{"compound": "Al₅InSb₆", "space_group": "No. 157", "system": "(101̄0) plane strained biaxially by -2.4%", "method": "AM05", "hole eff. mass (directional harmonic avg.) [m_0]": 0.210, "strain energy [meV/atom]": 11.36, "mean in-plane normal stress in the tension-positive convention [GPa]": -2.511}